Calculated properties

r²SCAN+rVV10 on rescaled rev-vdW-DF2 geometries gives a subsurface P interstitial in TiSi(210) (Si/Ti termination) (axes b < c < a, 1.0 P atoms/nm², most stable site 2.15 to 4.3 Å deep) (remark: the same calculation in rev-vdW-DF2 missed its lab check on pure metals; metastable, as a structure with a displaced host atom lies over 1 eV lower) a P absorption energy E_abs referenced to gas-phase PH3 − 3/2 H2 (negative values are exothermic) of 2.34 eV and an energy relative to adsorbed P of 3.33 eV.

r²SCAN+rVV10 on rescaled rev-vdW-DF2 geometries predicts that interstitial C beneath the TiN(100) surface (1.4 C atoms/nm², most stable site up to 2.15 Å deep) (remark: the same calculation in rev-vdW-DF2 missed its lab check on pure metals; a host atom moved far off its site) has an E_abs(C) relative to gas-phase CH4 minus 2 H2 (negative = energetically favorable) of 2.83 eV.

r²SCAN+rVV10 on rescaled rev-vdW-DF2 geometries gives interstitial B in the subsurface of Al-terminated NiAl(100) (1.5 B atoms/nm², most stable site 2.15 to 4.3 Å deep) (remark: the same calculation in rev-vdW-DF2 missed its lab check on pure metals; the clean slab may be magnetic; run without spin, though it may be magnetic) a B absorption energy E_abs referenced to gas-phase BH3 − 3/2 H2 (negative values are exothermic) of 1.76 eV.

RPBE on rescaled rev-vdW-DF2 geometries gives subsurface B interstitial in Al-terminated γ-TiAl(110) (indices of the four-atom cell, 1.5 B atoms/nm², most stable site up to 2.15 Å deep) (remark: the same calculation in rev-vdW-DF2 missed its lab check on pure metals) a B absorption energy E_abs referenced to gas-phase BH3 − 3/2 H2 (negative values are exothermic) of -0.84 eV and an energy relative to adsorbed B of -0.67 eV.

RPBE on rescaled rev-vdW-DF2 geometries gives subsurface interstitial P under the N-terminated ε-TaN(10-11) surface (1.2 P atoms/nm², most stable site 2.15 to 4.3 Å deep) (remark: the same calculation in rev-vdW-DF2 missed its lab check on pure metals; a host atom moved far off its site) a P absorption energy E_abs referenced to gas-phase PH3 − 3/2 H2 (negative values are exothermic) of 6.72 eV and an energy relative to adsorbed P of 8.38 eV.

r²SCAN+rVV10 on rescaled rev-vdW-DF2 geometries predicts that interstitial Cl in the subsurface of Si-terminated NbSi2(10-12) (1.0 Cl atoms/nm², most stable site 2.15 to 4.3 Å deep) (remark: the same calculation in rev-vdW-DF2 missed its lab check on pure metals; metastable, as a structure with a displaced host atom lies over 1 eV lower) has an absorption energy of chlorine with respect to gaseous HCl minus half a molecule of H2 (negative values are exothermic) of 6.41 eV.

r²SCAN+rVV10 on rescaled rev-vdW-DF2 geometries gives a subsurface B interstitial in Ti5Si3(0001) (Si/Ti termination) (2.1 B atoms/nm², most stable site 2.15 to 4.3 Å deep) (remark: the same calculation in rev-vdW-DF2 missed its lab check on pure metals; the slab may have a lower magnetic state) a B absorption energy E_abs referenced to gas-phase BH3 − 3/2 H2 (negative values are exothermic) of -2.27 eV and an energy relative to adsorbed B of -1.90 eV.